Calculated properties

1. GeSi11C2 in R3m, N incorporated on the C sublattice (N_C) (site 1 of 2), 1 out of 6: DFT-r2SCAN ΔE_sub -1.31 eV
2. β-Ga2O3, Ca incorporated on the Ga sublattice (Ca_Ga) (4-fold site), 1 out of 12: r2SCAN+D3(BJ)-ATM ΔE_sub 1.24 eV
3. intermetallic MgHfPd2 in Fm-3m, Zr incorporated on the Hf sublattice (Zr_Hf), 1 out of 8: r2SCAN+rVV10 ΔE_sub 0.03 eV
4. Sr2Au4Ga3Ge (strontium gold gallium germanide) in C222, In incorporated on the Ga sublattice (In_Ga) (4-fold site), 1 out of 9: DFT-PBEsol (remark: doubtful: it relaxed to a cell whose proportions differ from the given one's by over 8%) ΔE_sub 0.20 eV